{"formula": "SmScGe (100) surface", "sg": "I4/mmm", "case": "8.6 Å film", "xc": "DFT-PBEsol", "surface formation energy [J m-2]": 1.1}
{"formula": "Mg4IrPdIn2", "sg": "P-6m2", "case": "(11-20) surface, 4.6 Å film", "xc": "DFT-HSE06", "electron work function [eV]": 3.7}